Formula, Symmetry, Case, Functional, Remark, Result
MoWSeTe₃, -, isolated sheet, DFT-r2SCAN, doubtful, EA 4.59 eV
Ge₂SbAlTe₅, P3m1, "aluminum-site tin, 1 in 4", rVV10, -, lattice parameter along the a axis 4.280 Å; average nearest-neighbor distance at the 6-coordinate dopant site 3.096 Å; relative variation of the volume per atom 1.453 %
Na₃AlGeSe, Cc, -, DFT (LDA), -, calculated widest gap in the density of states around EF 0.306 eV; calculated energy separation between the highest filled and lowest empty states 0.306 eV
Cd₄Mg₂S₃Se₃, P3̄m1, -, DFT-PBE, -, lattice parameter along the a axis 3.906 Å; c-axis lattice parameter 19.29 Å
wurtzite zinc oxide, P6₃mc, "(101̄0) surface, 14.2 Å film", DFT-PBE, -, mean NN distance 1.958 Å; distance between the top and bottom atomic planes of the slab 12.32 Å; minimum interatomic distance 1.869 Å
Zr₂Si₂SeS, P4mm, -, PET-OMAD-S (machine-learned potential), -, C44 75.18 GPa; Poisson's ratio νH in the Hill approximation 0.236; longitudinal acoustic velocity (polycrystalline average) 6.241 km/s; polycrystalline shear wave velocity 3.670 km/s; ΘD (elastic) 468.5 K
AlAsN₂O, Cc, -, HSE06@PBE, -, calculated minimum direct band gap 4.813 eV
Sc₂TaNbN₄O₂, Amm2, -, DFT-r2SCAN, -, mass density 4.584 g/cm3; mean NN distance 1.950 Å; lattice parameter along the a axis 5.625 Å; cell length b 5.500 Å; c-axis lattice parameter 10.58 Å; average bond length from Nb to its 5 closest atoms 2.011 Å